Simulation summary

- surface-hydroxylated m-HfO2(-111) (2.3 OH_t and 2.3 OH_br per nm²), I atom (in HHfI2O; bonded to Hf) of the adsorbed product of the step O-HfI3* + H2O → O-HfI2(OH)* + HI (earlier: HfI4 binds at O-H and loses I as HI), surface concentration Γ = 0.76 nm⁻²: PBEsol ΔSCF on r2SCAN+rVV10 geometries (remark: not checked against measurements; the product may have lower forms) ΔEB(I 3d5/2) relative to Hf-bonded I in HfI4 gas -1.91 eV
- the reaction MoNI2* → MoNI* + I* on Mo/N-terminated β-Mo2N(001): r2SCAN+rVV10//rev-vdW-DF2 (remark: the same calculation in rev-vdW-DF2 missed its lab check; the saddle has no imaginary mode on a rigid slab) energy barrier for the surface reaction from the adsorbed initial state 0.02 eV
- zinc-blende Si0.5Ge0.5, C_Si center, alloy with ordered site occupancies, energetically preferred defect structure taken separately for each charge: r2SCAN (remark: the same atoms are lower as another defect; not checked against measurements) isotropic elastic dipole in charge state 0 (positive for lattice expansion) -11.6 eV
- Si28B24N54C8H10 model of amorphous SiBCN with 8 at.% hydrogen, reaction Si-N + HF → Si-F + H-N of one molecule with one Si-N bond, one representative 1.67 Å bond, attacked Si coordinated by 3 N and 1 C, leaving N by 3 Si at 124° and 140° to that bond: PBE0-D3(BJ) on r2SCAN+rVV10 geometries (remark: the glass is a bond-switching model; this glass's gap and easiest reactions may be those of defects; the molecule falls apart with no barrier; the attacked bond doesn't fully break) calculated product-state energy gap of the cell at the Gamma point 3.85 eV
- gas-phase dissociative ionization e⁻ + iPrCpH → C7H9⁺ (SMILES C[CH]C1=CC=CC1) + CH3 + 2 e⁻, parent molecule: 1-isopropylcyclopentadiene: r2SCAN-D4//ωB97X-D3(BJ) Eth (thermochemical, 0 K) 9.01 eV
- low quartz (silicon(IV) oxide), Pd_Si center, total spin moment of 0 μB in the -2 charge state and 1 μB in the -3 charge state: HISS (remark: a lower electronic state was found; an unsure charge correction; one vibration describes it poorly; a lower state was found; such barriers missed their lab check, and real ones can be far lower) height of the crossing point above the initial-state minimum in the configuration coordinate diagram, electron capture at q = -2 0.50 eV, Marcus barrier for electron capture in charge state -2 0.28 eV
- gas-phase reaction TaCl4(OiPr) → TaHCl4 + Me2CO: PBE0-D3(BJ) (remark: not checked against measurements) ΔH_rxn at 298 K 209.2 kJ mol⁻¹, reaction entropy at 298 K and 1 bar 178 J/(mol K)
- gaseous InHEt2, name: diethylhydridoindium: ωB97M-V//ωB97X-D3(BJ) (remark: not checked against measurements) VIE 8.67 eV, adiabatic ionisation energy 7.78 eV, EA (adiabatic) 0.35 eV, vertical detachment energy (VDE) of the anion 1.04 eV
- the reaction Si2Cl6* → SiCl2SiCl3* + Cl* on Ni/Si-terminated NiSi(111) precovered with 2.6 Si per nm², 1.16 nm² cell: RPBE//rev-vdW-DF2 (remark: it binds differently on the clean surface) transition-state energy relative to that on the clean surface, both referenced to the gas phase -0.11 eV
- cyclo[CH2CH2CH2CHCH](ads) on Mo(111): rev-vdW-DF2 shortest C–Mo bond length between adsorbate and surface 2.28 Å, shortest H–Mo bond length between adsorbate and surface 2.09 Å, intramolecular C–H bond length of the adsorbed species 1.14 Å, longest C-C bond length in the adsorbate 1.54 Å
- polar Pca2₁ phase of HfO2 with 6.25 cat.% Y and compensating vacancies on 1.56% of O sites, (111) film, equibiaxial strain -2%, one SQS realization, cell contents Hf30Y2O63: LDA (remark: not checked against measurements) tr(ε^S)/3 (static, relative) 20.4, εzz^S (static, z along the film normal) 21.2, average high-frequency dielectric constant ε∞ 5.10, static dielectric constant along the long a axis at fixed strain 18.1, low-frequency dielectric constant along [010], clamped cell 21.8, static relative permittivity εr along the polar c-axis at constant strain 21.4
- H impurity replacing O at the 180° DW on (100) in the polar o-phase (Pca2_1) of Hf0.5Zr0.5O2, with the tetragonal pattern reversed and the polar layers in register, cations ordered in planes that alternate along c, charge +1, defect at (0.25, 0.75, 0.25) of the non-polar parent's cell, 3-fold O site, one defect per 51 Å² of wall: HSE06 on r2SCAN+rVV10 geometries (remark: not checked against measurements; the two domains differ here, though by symmetry they shouldn't; uncorrected for its images' field, which can attract the wall) magnitude of the defect energy difference between the two domains 0.036 eV
- an isolated pair of neutral S and Tc atoms, lowest electronic state found, the interaction energy over the bare nuclei's repulsion: scalar-relativistic r2SCAN (remark: not checked against measurements) φ(r = 0.6 Å) 0.0441, φ(r = 0.7 Å) 0.0314, φ(r = 0.8 Å) 0.0224
- gas-phase reaction GaBr3(NH3) → GaBr3 + NH3: a collision-limit estimate on r2SCAN-D4//PBE0-D3(BJ) (remark: not checked against measurements) log10(k∞,max/s⁻¹) at 200 °C 3.9, log10(k∞,max/s⁻¹) at 300 °C 6.2, log10(k∞,max/s⁻¹) at 400 °C 7.8
- α-PbO2-type (TiO2)_8 cell with 1 O → S, P1 symmetry, relaxed to zero stress: r2SCAN+rVV10 (remark: not checked against measurements; functionals give different forms of the α-PbO2-type cell; the α-PbO2-type cell's phonons weren't tested) mean titanium–ligand distance 1.929 Å, ECoN(Ti) 4.9
- aqueous equilibrium [Ru(H2O)6]³⁺ + C2H4O7P2⁴⁻ ⇌ [Ru(C2H5O7P2)(OH)(H2O)3]⁻ + 2 H2O, ligand, in any protonation state: 1-hydroxyethane-1,1-diphosphonate: PBE0-D3(BJ)/SMD//B3LYP-D4 with 12 explicit outer waters (remark: the same calculation in ωB97M-V/SMD missed its lab check; the method's mean absolute error on like measurements is 2.2 log units) log₁₀ K_bind (25 °C) 24.3